1. Hg₃S₂Se (Cm), neutral v_Hg (next to 2 S and 2 Se), simulation box of 36 atoms: PBEsol computed E_gap (HOMO-LUMO) 0.000 eV
2. Sn₂Ge₉Si (P3m1), Sb_Sn (site 1 of 2), 1 out of 8: HSE06 computed E_gap (HOMO-LUMO) 0.000 eV
3. chalcopyrite CdSnAs₂, Mo_Sn, 1 out of 8: r2SCAN computed E_gap (HOMO-LUMO) 0.076 eV
4. hexagonal AuRbTe (#194), K incorporated on the Rb sublattice, substitution level 1/8: HSE06 computed E_gap (HOMO-LUMO) 0.048 eV
5. In₃GaAl₃P₇ (Imm2), Hf_In (site 1 of 3), 1 out of 6: HSE06 computed E_gap (HOMO-LUMO) 0.000 eV
6. SnSi8C (P1), As substituting for Si (site 1 of 8), 1 in 32: HSE06 computed E_gap (HOMO-LUMO) 0.000 eV
7. Cu2ZnGeTe4 (I-4), Ta substituting for Zn, 1 in 4: PBEsol computed E_gap (HOMO-LUMO) 0.000 eV
8. tetragonal SiS2 (I-42d), Rh substituting for Si, 1 in 8: HSE06 (remark: doubtful: the run may have ended in a false, metastable or unconverged electronic or spin state) computed E_gap (HOMO-LUMO) 0.000 eV